Computed values

compound & space group & case & theory & remark & result & measured \\
\hline
Mg5In4Ga & P4/mmm & neutral Ga vacancy, 40-atom cell & SOGGA & - & density of states within about 0.4 eV of the Fermi level 0.411 states/eV per atom & - \\
Ga$_{2}$HfZn$_{2}$(110) & Cmcm, #63 & 7.6 Å film & r2SCAN+rVV10+SOC & doubtful & density of states within about 0.2 eV of the Fermi level 0.297 states/eV per atom & - \\
PtTaTe$_{5}$ & P2$_{1}$/m, #11 & neutral $\mathrm{V_{Ta}}$, 28-atom cell, from the pure elements & DFT (LDA) & doubtful: it includes the strain energy of another functional's geometry & formation energy 3.06 eV & - \\
AsHgS$_{3}$Tl & Cmce, #64 & $\mathrm{Au_{Hg}}$, 1 in 4 & DFT-PBEsol & - & lattice constant a 8.151 Å; lattice constant b 8.899 Å; lattice constant c 16.09 Å; mean distance from the doped site to its 4 nearest neighbours 2.481 Å; change in volume per atom -1.390 % & - \\
GeN$_{4}$Si$_{2}$(010) & P2$_{1}$/m, #11 & 5.9 Å film & DFT (r2SCAN) & - & ionization potential 6.37 eV & - \\
Ga$_{2}$SSe & Cm, #8 & - & HSE06+D3(BJ) & - & formation energy -0.75 eV per atom & - \\
Ni8Au & I4/mmm & Pd substituting for Ni (next to 2 Au and 10 Ni), 6.25% Pd & DFT (r2SCAN) & - & lattice constant a 7.638 Å; lattice constant c 3.594 Å; mean distance from the doped site to its 12 nearest neighbours 2.596 Å; change in volume per atom 2.735 % & - \\
NbO$_{14}$TaY$_{6}$ & C2/m, #12 & neutral $\mathrm{V_{Y}}$ (site 3 of 3), 44-atom cell, from the pure elements & DFT-PBEsol & - & formation energy 13.48 eV & - \\
AlRhRuSi(110) & F$\bar{4}$3m, #216 & 8.3 Å film & r2SCAN+D3(BJ) & - & surface energy 2.17 J/m² & - \\
KP$_{2}$Rh$_{2}$ & I4/mmm, #139 & - & DFT (r2SCAN) & - & computed band gap 0.00 eV & - \\
cubic perovskite BaNbO3 & Pm-3m & Yb substituting for Ba, 1 in 8 & DFT-PBEsol & - & lattice constant a 4.064 Å; change in volume per atom -0.634 % & - \\
Au$_{2}$NbZn$_{3}$ & P4/mmm, #123 & neutral $\mathrm{N_{i}}$, 24-atom cell & r2SCAN-L & - & density of states within about 0.4 eV of the Fermi level 0.402 states/eV per atom & - \\
P$_{4}$Sn$_{3}$(11$\bar{2}$0) & R$\bar{3}$m, #166 & 10.2 Å film & AM05 & doubtful: it includes the strain energy of another functional's geometry & surface energy 0.48 J/m² & - \\
Ir$_{3}$Pt$_{3}$Rh$_{2}$ & C222, #21 & - & DFT (r2SCAN) & - & density 19.64 g/cm³; mean distance to the nearest neighbour 2.713 Å; lattice constant a 5.462 Å; lattice constant b 7.741 Å; lattice constant c 5.469 Å; mean distance from Pt to its 12 nearest neighbours 2.736 Å & - \\
CdCl$_{2}$O$_{2}$PbSr & Cm, #8 & $\mathrm{Se_{Cl}}$ (next to 2 Cd and 2 Sr), 1 in 8 & hybrid DFT (HSE06) & - & lattice constant a 12.24 Å; lattice constant b 3.935 Å; lattice constant c 7.477 Å; mean distance from the doped site to its 4 nearest neighbours 3.003 Å; change in volume per atom 0.663 % & - \\
AuIn$_{8}$(100) & I4/mmm, #139 & 14.7 Å film & HISS & - & work function 4.05 eV & - \\
monoclinic LaO$_{4}$Ta & - & - & hybrid DFT (HSE06) & doubtful: it includes the strain energy of another functional's geometry & formation energy -3.41 eV per atom & - \\
L12 MnPt$_{3}$ & - & $\mathrm{Bi_{Mn}}$, 1 in 8 & DFT-PBEsol & - & lattice constant a 3.904 Å; mean distance from the doped site to its 12 nearest neighbours 2.840 Å; change in volume per atom 2.442 % & - \\
Nb2VIr5 & Amm2 & - & PBEsol+SOC & - & density of states within about 0.4 eV of the Fermi level 0.775 states/eV per atom; largest spin moment on one atom 0.560 μB; largest orbital moment on one atom, in size 0.006 μB & - \\
C$_{4}$HfNb$_{2}$V(100) & I4/mmm, #139 & 6.6 Å film & hybrid DFT (HSE06) & doubtful: it includes the strain energy of another functional's geometry & surface energy 1.43 J/m² & - \\
Cu$_{4}$Ni(110) & I4/m, #87 & 7.9 Å film & DFT (r2SCAN) & - & computed band gap 0.00 eV & bulk Cu0.8Ni0.2 (alloy): band gap = 0 eV (metallic, no gap) \\
Cr$_{2}$Mo(10$\bar{1}$0) & P6$_{3}$/mmc, #194 & 12.4 Å film & hybrid DFT (HSE06) & - & computed band gap 0.00 eV & - \\
La9Ga4 & I4/m & (101) surface, 14.0 Å film & DFT (r2SCAN) & - & surface energy 0.89 J/m² & - \\
AlCoCuIr & - & (110)-oriented film, about 8 Å thick, with Ni for the outermost Al & DFT (LDA) & - & density of states within about 0.2 eV of the Fermi level 1.162 states/eV per atom; spin polarisation near the Fermi level -43.05 %; largest spin moment on one atom 1.722 μB & - \\